First-principles data

When Sn3GeO8 (space group Cmmm) is calculated with SevenNet-0 (machine-learned potential), the energy relative to the Immm order is -6.107 meV/atom.